DFT results

cubic intermetallic TiCu3 (space group Pm-3m); r²SCAN+rVV10; density: 7.66 g/cm³; cohesive energy: 4.20 eV/atom; states at Fermi level: 1.245 per eV per atom
TmAgS2 (space group I41md); r²SCAN; density: 6.66 g/cm³; energy above competing phases: 18 meV/atom
orthorhombic terbium copper sulfide Tb4CuS3 (space group Cmmm); r²SCAN; density: 7.58 g/cm³; energy above competing phases: 33 meV/atom; states at Fermi level: 0.63 per eV per atom
orthorhombic intermetallic NdNiAl4 (space group Cmcm); r²SCAN; density: 4.85 g/cm³; energy above competing phases: 5 meV/atom; states at Fermi level: 0.33 per eV per atom
scheelite strontium tungstate (space group I4_1/a); r²SCAN+rVV10; density: 6.43 g/cm³; energy above competing phases: -102 meV/atom; cohesive energy: 6.52 eV/atom; vs lab value: density = 6.35 g/cm³ (scheelite, calculated from X-ray cell)
Sc4Mg3Fe (space group P4/mmm); r²SCAN; density: 2.95 g/cm³; energy above competing phases: 37 meV/atom; cohesive energy: 3.26 eV/atom; states at Fermi level: 0.76 per eV per atom
trigonal lithium strontium selenide Li2SrSe2 (space group P-3m1); r²SCAN; density: 3.71 g/cm³; energy above competing phases: 12 meV/atom; cohesive energy: 3.80 eV/atom
YCuPb (space group P63mc); r²SCAN; density: 8.89 g/cm³; energy above competing phases: 21 meV/atom; cohesive energy: 4.12 eV/atom; states at Fermi level: 0.12 per eV per atom
La4Rh3 (space group I-43d); r²SCAN; density: 7.90 g/cm³; energy above competing phases: -5 meV/atom; cohesive energy: 5.31 eV/atom; states at Fermi level: 0.73 per eV per atom
rhombohedral barium strontium oxide Ba3Sr4O7 (space group R-3m); r²SCAN; density: 5.50 g/cm³; energy above competing phases: 22 meV/atom; cohesive energy: 5.23 eV/atom
Heusler Ni2TiGa (space group Fm-3m); r²SCAN; density: 7.87 g/cm³; cohesive energy: 4.76 eV/atom; states at Fermi level: 0.836 per eV per atom
full-Heusler Na2TlSb; r²SCAN+rVV10; density: 5.89 g/cm³; energy above competing phases: 10 meV/atom; cohesive energy: 2.26 eV/atom
La2Ni2O5 (space group C2/c); r²SCAN+U; density: 6.89 g/cm³; energy above competing phases: 92 meV/atom
rhombohedral rhodium thallium tin sulfide Rh3TlSnS2 (space group R-3m); r²SCAN+rVV10; density: 9.21 g/cm³; energy above competing phases: -28 meV/atom; cohesive energy: 4.74 eV/atom
rhombohedral scandium aluminum oxide Sc3AlO6 (space group R-3); r²SCAN; density: 3.90 g/cm³; energy above competing phases: -1 meV/atom; cohesive energy: 6.99 eV/atom
rock-salt strontium oxide (space group Fm-3m); r²SCAN; density: 5.01 g/cm³; energy above competing phases: -831 meV/atom; cohesive energy: 5.28 eV/atom; vs lab value: density = 5.1 g/cm³ (cubic, 298 K), cohesive energy = 5.2008 eV per atom (cubic, 0 K)
CuZnGaS3 (space group I-42d); r²SCAN+rVV10; density: 4.37 g/cm³; energy above competing phases: 4 meV/atom; cohesive energy: 3.81 eV/atom
orthorhombic octasulfur monoxide (space group Pca2_1); r²SCAN+D4; density: 2.12 g/cm³; energy above competing phases: 50 meV/atom; vs lab value: density = 2.13 g/cm³
orthorhombic IrPTe (space group Pbca); r²SCAN; density: 10.25 g/cm³; energy above competing phases: 36 meV/atom; cohesive energy: 4.81 eV/atom
schafarzikite-type NiSb2O4; r²SCAN; density: 5.79 g/cm³; energy above competing phases: -20 meV/atom; cohesive energy: 4.38 eV/atom
tetragonal intermetallic CaMgAl3 (space group I-4m2); r²SCAN; density: 2.17 g/cm³; energy above competing phases: 23 meV/atom; cohesive energy: 3.12 eV/atom; states at Fermi level: 0.23 per eV per atom
tetragonal PdBe8Sn3Si4As16 (space group I-4); r²SCAN; density: 4.74 g/cm³; energy above competing phases: 71 meV/atom; cohesive energy: 3.61 eV/atom; states at Fermi level: 0.10 per eV per atom
orthorhombic Mg2InSbN4 (space group Pmn2_1); r²SCAN+rVV10; density: 5.12 g/cm³; energy above competing phases: -1 meV/atom; cohesive energy: 4.03 eV/atom
monoclinic BaHCl3 (space group P2_1/m); r²SCAN+rVV10; density: 2.98 g/cm³; energy above competing phases: 90 meV/atom; cohesive energy: 3.68 eV/atom